| crystal | symmetry | case | functional | remark | result |
|---|---|---|---|---|---|
| tetragonal CaTiO3 | I4/mcm | +1.5% shear strain between [100] and [001] | PBEsol | - | energy relative to the unstrained cell 0.872 meV/atom; shear stress 1.664 GPa |
| monoclinic VMoReSe5Te | Cm | +3.6% shear strain between [010] and [100] | rev-vdW-DF2 | - | energy relative to the unstrained cell 2.274 meV/atom; shear stress 0.953 GPa |
| monoclinic NpNa5O6 | C2/m | +1.5% biaxial strain in the (100) plane | r²SCAN+D3(BJ)+SOC | - | energy relative to the unstrained cell 2.315 meV/atom; mean in-plane stress, positive in tension 1.931 GPa |
| monoclinic In3Ga3P2Sb4 | Cm | -1.5% biaxial strain in the (001) plane | PET-OMat-S (machine-learned potential) | - | energy relative to the unstrained cell 4.368 meV/atom; mean in-plane stress, positive in tension -1.568 GPa |
| tetragonal Ga5InAg | P4/mmm | -2.4% biaxial strain in the (110) plane | PET-OMat-S (machine-learned potential) | doubtful: it relaxed to a cell whose proportions differ from the given one's by over 8% | energy relative to the unstrained cell 2.978 meV/atom; mean in-plane stress, positive in tension -0.756 GPa |
| triclinic Sn2S3Se | P-1 | -2.4% biaxial strain in the (001) plane | rev-vdW-DF2 | - | energy relative to the unstrained cell 6.996 meV/atom; mean in-plane stress, positive in tension -1.949 GPa |
| tetragonal GaNi6Mn | P4/mmm | -2.4% uniaxial strain along [001] | PBEsol | - | energy relative to the unstrained cell 2.871 meV/atom; uniaxial stress, positive in tension -3.365 GPa |
| SrMgZnF6 | P312 | -0.5% biaxial strain in the (0001) plane | r²SCAN | - | energy relative to the unstrained cell 0.412 meV/atom; mean in-plane stress, positive in tension -0.551 GPa |